First-principles data

polar orthorhombic Hf0.5Zr0.5O2(111) thin film (space group Pca2_1) with rhodium (111) top and bottom electrodes shorted together, 6 cation planes thick, ordered alloy, fcc Rh strained to fit the film, abrupt single-domain model, polarization counted from cubic fluorite, with 1 O removed for each outermost cation at its top interface
functional: r2SCAN+rVV10
remark: not checked against measurements; such voltages were far off in lab checks, mostly with the wrong sign
built-in potential at zero displacement field (top minus bottom electron barrier): -0.51 V

TiC(001)/P4mm-PbZr0.5Ti0.5O3(001)/TiC(001) capacitor under short-circuit boundary conditions, 16 cation planes thick, ending in (Zr,Ti)O2 below and PbO above, ordered alloy, rock-salt TiC strained to fit the film, abrupt single-domain model
functional: PBEsol on r2SCAN+rVV10 geometries
remark: not checked against measurements; the electrode is strained by up to 7.7%; carriers spilled into the film in r2SCAN+rVV10, so barriers and fields reflect a pinned band edge, not the interface; such voltages were far off in lab checks, mostly with the wrong sign
built-in potential at zero displacement field (top minus bottom electron barrier): 0.27 V

a shorted capacitor of wurtzite Al0.67Sc0.33N (0001) on Mo(110) and under Ru(0001), 8 cation planes thick, ordered alloy with zigzag chains of the rarer cation, bcc Mo and hcp Ru strained to fit the film, abrupt single-domain model
functional: TASK on r2SCAN+rVV10 geometries
remark: not checked against measurements; such voltages were far off in lab checks, mostly with the wrong sign
built-in potential at zero displacement field (top minus bottom electron barrier): 0.42 V

a shorted capacitor of polar (Pca21) Hf0.5Zr0.5O2 (111) between Ru(0001) electrodes, 6 cation planes thick, ordered alloy, hcp Ru strained to fit the film, abrupt single-domain model, polarization counted from cubic fluorite, with Ge in place of all the outermost cations at its top interface
functional: LDA on r2SCAN+rVV10 geometries
remark: not checked against measurements; such voltages were far off in lab checks, mostly with the wrong sign
built-in potential at zero displacement field (top minus bottom electron barrier): 0.42 V